Computed values

formula; space group; case; functional; remark; result
Ba2SmOsO6 (111); Fm-3m; top layer a half layer of Sm, then Ba; DFT-r2SCAN; "The ionisation energy lies outside the usual range, so it may be wrong; 4f moments left out"; on-site magnetic moment μ of the outermost Os atoms 1.22 Bohr magnetons
ordered Mg0.5Cd0.5O; Cm; V_O center, at (0.31, 0, 0.46), Wyckoff 2a; r2SCAN with HSE06 band edges; further charges may be stable; "charge-state transition level (2+/0) referenced to the VBM 1.25 eV; charge-state transition level (2+/0) under the CBM 1.17 eV"
cubic perovskite cesium strontium fluoride (100); -; top layer CsF, then SrF2, from the bulk band edges; DFT-r2SCAN; -; ionisation energy 7.3 eV
PtF4; Fdd2; O on F's site, site 16b at 0.12 0.09 0.26; r2SCAN with HSE06 band edges; -; full width at half maximum of the emission band at 300 K for hole capture at charge -1 0.29 eV
Ti2Cu3 (101); I4/mmm; top layer a half layer of Cu, then Cu and Ti; DFT-r2SCAN; -; shift of the outer Cu atoms toward the vacuum, relative to the slab midplane -0.03 Å
Pt2PdAl (010); Fmmm; top layer Pt, then 2 Pt; DFT-r2SCAN; -; work function Φ 5.3 eV
αII-vanadyl phosphate (001); -; top layer O, then V, from the bulk band edges; r2SCAN+rVV10; -; conduction band minimum below the vacuum level 6.6 eV
La3Nb0.7Sb0.3O7; Cmcm; random alloy; DFT-HSE06; The cell didn't keep the structure that is given, since the atoms of one kind of site moved 0.17 Å together, so its values are those of a distorted form; computed Eg 4.6 eV